[DFT-PBEsol] cubic N1 Sr3 Zn1 (Pm-3m, #221): density of states within about 0.4 eV of the Fermi energy = 0.759 states/eV per atom
[DFT (r2SCAN)] YScZnIn (F-43m), neutral Y-on-Zn antisite, 32-atom cell: density of states within about 0.4 eV of the Fermi energy = 0.820 states/eV per atom
[r2SCAN+SOC] La2NiIn10 (I4/mmm), neutral La vacancy, 26-atom cell (remark: doubtful): density of states within about 0.4 eV of the Fermi energy = 0.303 states/eV per atom
[SCAN+rVV10] monoclinic C5 Ta2 Ti2 V1 (Cm, #8): density of states within about 0.4 eV of the Fermi energy = 0.320 states/eV per atom